tetragonal CrInO6Te (space group P42nm) by r²SCAN => modulus of rigidity 96 GPa, Young's modulus of elasticity 249 GPa
monoclinic Cs2Pb2S3 (space group Cm) by r²SCAN => magnetic moment 0.00 μ_B/atom
orthorhombic LiO4VZn (space group Cmcm) by HSE => theoretical min. direct gap 4.57 eV
CsMgH3 (space group R-3m) by r²SCAN => average volume per atom 16.6 Å3/atom
orthorhombic GaSn2V2 (space group Cmce) by r²SCAN => ρ_calc 7.74 g cm⁻³, cohesive energy per atom 3.87 eV per atom
cubic Ba3MnSe4 (space group I-43m) by r²SCAN => ΔEf -1.89 eV per atom
2H-AuAlO2 (space group P63/mmc) by r2SCAN+rVV10 => bulk modulus 201 GPa
Mg2ZnN2 (space group P3m1) by HSE => average volume per atom 11.3 Å3/atom
GdZnSi (space group P-6m2) by GGA-PBE => ρ_calc 6.86 g cm⁻³, energy relative to competing phases 7 meV per atom, cohesive energy per atom 3.75 eV per atom, DOS at EF 0.49 per eV per atom
BaSiO3 (space group P212121) by r2SCAN+rVV10 => theoretical Eg 5.35 eV
tetragonal Ge4LiTc (space group I4/mcm), without spin polarization by r²SCAN => ρ_calc 6.58 g cm⁻³, cohesive energy per atom 3.98 eV per atom, DOS at EF 0.43 per eV per atom
cubic IrLiNbSn (space group F-43m) by r²SCAN => ΔEf -0.39 eV per atom
monoclinic Li2LuO4Sc (space group P2/c) by r²SCAN => theoretical Eg 4.54 eV
orthorhombic Cl2Co (space group Cmce) by r2SCAN+rVV10 => largest atomic magnetic moment 2.60 μ_B, saturation magnetisation μ_0M_s 0.00 T, energetic preference for ferromagnetism over the lowest-lying alternative ordering -2 meV per magnetic atom; vs experimental value: Cl2Co (rhombohedral, R-3m): ordered moment 3.1 μB (for Co, neutron diffraction)
pyrochlore Bi2O7Pt2 by r2SCAN+rVV10 => ΔEf -1.03 eV per atom
tetragonal As2FrMn2 (space group I4/mmm) by r²SCAN => ΔEf -0.59 eV per atom